Computed values

compound	symmetry	case	functional	remark	result
AlIrRuHf	F-43m	uniaxial strain ε = +1% along [111]	HSE06	-	calculated lowest direct bandgap 0.618 eV; elastic strain energy 1.563 meV/atom; applied uniaxial stress (σ > 0 for tension) 3.428 GPa
Nb9Fe2Ru	C2/m	+2% biaxial strain in the (001) plane, other dimensions held	LDA (VWN)	-	DOS near EF (about ±0.4 eV) 0.886 states/eV per atom
GaInAu2Se4	I-42m	-	r2SCAN	without LO-TO splitting	highest-frequency Γ mode without LO–TO splitting 236 cm-1
Zn2MgBa	Fm-3m	-	r²SCAN+D3(BJ)	-	DOS near EF (about ±0.2 eV) 0.657 states/eV per atom; ⟨vF⟩ 4.208 10⁵ m/s
SnIrTiLi	F-43m	-	AM05	-	formation energy -0.7 eV atom⁻¹
Zr2HfSiO8	I-42m	external pressure of 15 GPa	r2SCAN	without LO-TO splitting	highest-frequency Γ mode without LO–TO splitting 899 cm-1
Cd3MgS4	P3m1	-	r2SCAN	-	mass density 4.112 g/cm^3; mean nearest-neighbor separation 2.509 Å; lattice constant a 4.129 Å; unit-cell parameter c 13.40 Å; ⟨d⟩ from the S site to its 4 NNs 2.524 Å
Au5Pt	C2/m	-	HSE06	-	DOS near EF (about ±0.2 eV) 0.253 states/eV per atom